Computed values

With PBE, we obtain for the (100) surface of monoclinic Nb₂Ta₂TiN₅ in C2/m, #12 (13.9 Å thick film) a work function of 3.32 eV. With r²SCAN, we obtain for the (010) surface of orthorhombic NbTaAsP in Imm2, #44 (6.8 Å thick film) a work function of 4.78 eV. Calculations on the (001) surface of monoclinic Fe₆Mn in C2/m, #12 (11.3 Å thick film) with PBE (remark: doubtful) yield a work function of 4.18 eV. With LDA, we obtain for a 2D sheet of α-titanous chloride (2-layer-thick film) a work function of 5.32 eV. Calculations on the (112̄0) surface of trigonal Al₂GaNi₂ in P3m1, #156 (8.0 Å thick film) with PBE yield a work function of 4.69 eV. Calculations on the (110) surface of L10 CuNi (14.2 Å thick film) with BLYP yield a work function of 4.36 eV. Calculations on the (101̄0) surface of hexagonal WV₂C₃ in P6̄2c, #190 (12.8 Å thick film) with PBEsol yield a work function of 4.17 eV. With PBEsol, we obtain for a sheet of WMoTe4 a work function of 4.45 eV. With WC, we obtain for the (001) surface of orthorhombic Ti₃CN₂ in Immm, #71 (9.0 Å thick film) a work function of 2.74 eV. With LDA, we obtain for a thin film exposing the (112̄0) face of molybdenum mononitride (MoN) (~7 Å thick, outermost Mo replaced by Nb) a work function of 4.30 eV. With PBEsol, we obtain for the neutral Ga vacancy (next to 1 Ga and 3 Te) in a sheet of Ga₂TeSe (36-atom simulation cell) (remark: doubtful) a work function of 4.86 eV. Calculations on a thin film exposing the (001) face of TiLiO₂ (~8 Å thick, outermost Ti replaced by In) with PBEsol yield a work function of 3.67 eV.